With PBEsol, we obtain for intermetallic Co3PdPt2 (space group P3m1, No. 156) a density of 14.37 g/cm³, a mean distance to the nearest neighbour of 2.531 Å, a lattice constant a of 2.658 Å, a lattice constant c of 12.72 Å and a mean distance from the Pt site to its 12 nearest neighbours of 2.697 Å.

With PBE, we obtain for intermetallic MoCu5 (space group Cm, No. 8) (using the MoRu5 cell parameters) a density of states within about 0.2 eV of the Fermi level of 0.722 states/eV per atom.

With PBEsol, we obtain for Na2LiSbO4 (space group P-6m2, No. 187) ((0001) biaxial strain, ε = +1%) a lattice constant a of 3.638 Å, a lattice constant c of 9.151 Å, a density of 3.779 g/cm³, a mean distance to the nearest neighbour of 2.076 Å, a shortest distance from Sb to its first shell of neighbours of 1.872 Å and a longest distance from Sb to its first shell of neighbours of 2.100 Å.

Calculations on intermetallic RhIrNiAl (space group R3m, No. 160) with PBE yield a density of 11.67 g/cm³, a mean distance to the nearest neighbour of 2.482 Å, a lattice constant a of 4.282 Å, a lattice constant c of 20.48 Å and a mean distance from the Rh site to its first shell of neighbours of 2.761 Å.